DFT results

- CoNiTe₄ in C2/m: r2SCAN+rVV10 (remark: metallic, and in good metals electrons carry most of the heat) ratio of bulk to shear moduli (K/G) 2.23, longitudinal wave speed c_L 3.25 km s⁻¹, transverse acoustic velocity 1.72 km s⁻¹, v_m 1.93 km s⁻¹, Debye temperature θ_D 203 K, κ_L,min 0.47 W/(m K)
- Y₂Sb₂O in C2/m: r2SCAN+rVV10 (remark: metallic, and in good metals electrons carry most of the heat) ratio of bulk to shear moduli (K/G) 1.85, longitudinal wave speed c_L 4.26 km s⁻¹, transverse acoustic velocity 2.39 km s⁻¹, v_m 2.66 km s⁻¹, Debye temperature θ_D 272 K, κ_L,min 0.60 W/(m K)
- GeAsP in C2: r2SCAN+rVV10 ratio of bulk to shear moduli (K/G) 1.28, longitudinal wave speed c_L 3.72 km s⁻¹, transverse acoustic velocity 2.30 km s⁻¹, v_m 2.54 km s⁻¹, Debye temperature θ_D 257 K, κ_L,min 0.54 W/(m K)
- AlGaPt in F4̄3m: DFT (r2SCAN) (remark: metallic, and in good metals electrons carry most of the heat) ratio of bulk to shear moduli (K/G) 4.23, longitudinal wave speed c_L 4.45 km s⁻¹, transverse acoustic velocity 1.89 km s⁻¹, v_m 2.13 km s⁻¹, Debye temperature θ_D 246 K, κ_L,min 0.69 W/(m K)